{"compound": "Co2AlSi", "space_group": "Immm", "method": "AM05+SOC", "mean density of states in a window of roughly ±0.4 eV centred on E_F [states/eV per atom]": 0.530, "largest local magnetic moment (spin contribution) [μB]": 0.552, "maximum on-site orbital magnetic moment (absolute value) [μB]": 0.017}
{"compound": "ordered Hf0.5Zr0.5Se1.5Te0.5", "space_group": "P3m1, #156", "system": "+2% biaxial strain in the (0001) plane", "method": "r2SCAN+rVV10", "remark": "without LO-TO splitting", "highest Γ-point phonon frequency [cm⁻¹]": 242}